Computed values

Calculations on the reaction (EtCp)* → cyclo[C(CHCH3)CHCHCHCH]* + H* on Al-terminated NiAl(100) with r2SCAN+rVV10//rev-vdW-DF2 (remark: not checked against measurements) yield a reaction energy relative to isolated adsorbed species, without coadsorbate interactions of -0.37 eV.
With RPBE//r2SCAN+rVV10, we obtain for the reaction Zn(C2H5)2(g) → ZnC2H5* + C2H5* (dissociative adsorption; ZnC2H5 goes to the N atom and C2H5 to the Ga atom) at two top atoms that face each other across a trough (bare Ga and bare N) on clean GaN(10-10) (1.32 nm² cell) (remark: not checked against measurements) a reaction energy with the separated reactants as the zero of energy, to the product of -0.74 eV.
Calculations on I elimination from adsorbed cyclo[CH(SiI2)CHCHCHCH] to cyclo[CH(SiI)CHCHCHCH]* and I* on the NiSi(010) surface terminated by both Ni and Si (axes b < a < c) with optB88-vdW//rev-vdW-DF2 (remark: not checked against measurements; a bond is so stretched that an adsorbate may be little more than its pieces) yield a reaction energy relative to isolated adsorbed species, without coadsorbate interactions of -0.25 eV.
With r2SCAN+rVV10//rev-vdW-DF2, we obtain for CHCO(ads) → CH(ads) + CO(ads) on Rh(100) (remark: not checked against measurements) a reaction energy relative to isolated adsorbed species, without coadsorbate interactions of -1.34 eV.
Calculations on the reaction La-O + CH3OH → La-OCH3 + H-O of one molecule with one La-O bond in La2O3 glass (one reaction site selected for a low transition state, bond length 2.37 Å, 5 O on the attacked La, 4 La on the leaving O, angles to that bond at O of 103°, 112° and 139°) with r2SCAN on r2SCAN+rVV10 geometries (remark: the same calculation in r2SCAN+rVV10 missed its lab check on reaction energies; a learned potential made the glass; other bonds change too; the search is unsure in glasses with a metal; the molecule falls apart with no barrier; the attacked bond doesn't fully break) yield a net reaction energy E_rxn (reference: molecule in vacuum and empty glass matrix, negative values favorable) of -0.34 eV.
Calculations on the reaction HCl* → Cl* + H* on Si-terminated PtSi(011) (axes b < a < c) precovered with 7.6 Pt per nm² (1.58 nm² cell) with optB88-vdW//rev-vdW-DF2 (remark: not checked against measurements; an adsorbed state may be short-lived; the surface itself rearranges; the layer rearranges into a lower form than its reference; the layer has a lower arrangement that the search missed) yield a reaction energy relative to isolated adsorbed species, without coadsorbate interactions of -1.50 eV.
With r2SCAN+rVV10//rev-vdW-DF2, we obtain for the reaction Ti(CH3NCH2)(N(CH3)2)Cl2* → Ti(N(CH3)2)Cl2* + CH3NCH2* on Si-terminated C49-TiSi2(021) (axes a < c < b) (remark: this method puts whole depositions too far uphill) a reaction energy relative to isolated adsorbed species, without coadsorbate interactions of 0.21 eV.
Calculations on the reaction Cl* + H* → HCl(g) (recombinative desorption) at neighbouring atoms of two dimers in one row (Ge-Cl and Ge-H) on otherwise clean Ge(001)-2×1 with one Ga atom as the first atom's dimer partner (2.56 nm² supercell) with rev-vdW-DF2//r2SCAN+rVV10 (remark: not checked against measurements) yield an energy of reaction to the separated products of 1.49 eV, a ΔE_r to the adsorbed product state, prior to desorption of 1.47 eV and a desorption energy E_des (gaseous product) of 0.02 eV.
With rev-vdW-DF2, we obtain for the reaction Al(N(CH3)2)2(Me-amd)* → Al(N(CH3)2)(Me-amd)* + N(CH3)2* on Al/Ru-terminated RuAl(110) (Me-amd: N,N'-dimethylacetamidinate) (remark: this method puts whole depositions too far uphill) a reaction energy relative to isolated adsorbed species, without coadsorbate interactions of -0.29 eV.
With optB88-vdW//rev-vdW-DF2, we obtain for the reaction Al(C2H5)3I* + Cu* → Al(C2H5)2I* + Cu(C2H5)* on Al/Cu-terminated θ-CuAl2(101) (remark: this method puts whole depositions too far uphill; a bond is so stretched that an adsorbate may be little more than its pieces) a reaction energy relative to isolated adsorbed species, without coadsorbate interactions of -0.45 eV.
Calculations on the ligand transfer F* + ZrCl4 → Cl* + ZrFCl3, which hands Cl to a top Zn atom (originally bonded to 4 F and 1 O) on fluorinated wurtzite ZnO(10-10) with 11.9 F/nm² (1.34 nm² supercell) with r2SCAN+rVV10 (remark: not checked against measurements; the surface is metastable, as it has a lower form) yield a reaction energy ΔE = E(separated products) − E(separated reactants) of -0.77 eV, a ΔE_rxn (separated reactants → adsorbed products, before desorption) of -2.49 eV and a desorption energy of the product molecule of 1.71 eV.
With RPBE//rev-vdW-DF2, we obtain for the reaction Hf(N(CH3)2)3(NH)* → Hf(N(CH3)2)2(NH)* + N(CH3)2* on Hf/N-terminated HfN(100) (remark: this method puts whole depositions too far uphill) a reaction energy relative to isolated adsorbed species, without coadsorbate interactions of 0.55 eV.